Computed values

Calculations on In2SeS2 (I41md, no. 109) (temperature: 300) with HSE yield a Tr(κL)/3 of the isotope-pure crystal at 300 K from the phonon Boltzmann equation with HSE06 of 1.73 W m-1 K-1, a fraction of the scattering of heat-carrying phonons arising from four-phonon (4ph) processes in an HSE06 Boltzmann transport calculation at 300 K of 34.7 % and a phonon mean free path at which the normalized cumulative κL reaches 0.5 (BTE with HSE06, T = 300 K) of 76.0 nm.
With HSE, we obtain for Lu3Cu6ScIn2O12 (C2/m) (temperature: 300, grain: 50) a Tr(κL)/3 of the isotope-pure crystal at 300 K from the phonon Boltzmann equation with HSE06 of 14.35 W m-1 K-1, a fraction of the scattering of heat-carrying phonons arising from four-phonon (4ph) processes in an HSE06 Boltzmann transport calculation at 300 K of 9.1 %, a phonon mean free path at which the normalized cumulative κL reaches 0.5 (BTE with HSE06, T = 300 K) of 181.2 nm and a HSE06 lattice thermal conductivity for 50 nm grains normalized to the bulk value at 300 K of 31 %.
With HSE, we obtain for Al2Ge2O7 (P2/m, no. 10) (temperature: 300) a Tr(κL)/3 of the isotope-pure crystal at 300 K from the phonon Boltzmann equation with HSE06 of 19.29 W m-1 K-1, a fraction of the scattering of heat-carrying phonons arising from four-phonon (4ph) processes in an HSE06 Boltzmann transport calculation at 300 K of 2.2 % and a phonon mean free path at which the normalized cumulative κL reaches 0.5 (BTE with HSE06, T = 300 K) of 57.1 nm.
With HSE, we obtain for LiBa2Mg2Ga5N8 (P2/m) (temperature: 300) a Tr(κL)/3 of the isotope-pure crystal at 300 K from the phonon Boltzmann equation with HSE06 of 4.30 W m-1 K-1, a fraction of the scattering of heat-carrying phonons arising from four-phonon (4ph) processes in an HSE06 Boltzmann transport calculation at 300 K of 7.0 % and a phonon mean free path at which the normalized cumulative κL reaches 0.5 (BTE with HSE06, T = 300 K) of 13.4 nm.
With HSE, we obtain for Cu3GeTaNb2O11 (C2/c, no. 15) (temperature: 300) a Tr(κL)/3 of the isotope-pure crystal at 300 K from the phonon Boltzmann equation with HSE06 of 3.81 W m-1 K-1, a fraction of the scattering of heat-carrying phonons arising from four-phonon (4ph) processes in an HSE06 Boltzmann transport calculation at 300 K of 16.8 % and a phonon mean free path at which the normalized cumulative κL reaches 0.5 (BTE with HSE06, T = 300 K) of 28.4 nm.